{"compound": "anti-CdCl2-type cesium monoxide", "system": "biaxial ε_∥ = -1.2%, (0001) plane", "method": "LDA", "E_strained − E_unstrained [meV per atom]": 1.149, "⟨σ_∥⟩ (tension positive) [GPa]": -0.512}
{"compound": "Al₃As₂GaPSb", "space_group": "Amm2, orthorhombic", "system": "biaxial ε_∥ = +1.2%, (001) plane", "method": "SevenNet-0+D3(BJ) (machine-learned potential)", "E_strained − E_unstrained [meV per atom]": 1.768, "⟨σ_∥⟩ (tension positive) [GPa]": 1.017}